Pd5Pt7 (C2/m) | DFT (r2SCAN) | electronic density of states at the Fermi level N(EF): 1.38 per eV per atom